| Crystal | System | Functional | Remark | AIM atomic charge of the reacting Si at the TS geometry [e] | AIM atomic charge of the reacting S at the TS geometry [e] | AIM atomic charge of the reacting F at the TS geometry [e] | AIM atomic charge of the reacting H at the TS geometry [e] |
|---|---|---|---|---|---|---|---|
| low-cristobalite SiO2(101) carrying 4.9 single silanol (≡Si–OH) sites per nm² | etch step (*O)2(*S)SiF + HF(g) → (*O)2SiF2 + *SH (HF breaking the Si-S back bond; S in place of one of the site's O neighbours), cell area 1.63 nm² | r²SCAN+rVV10 | charges from the smooth valence density | 3.17 | -1.12 | -0.78 | 0.48 |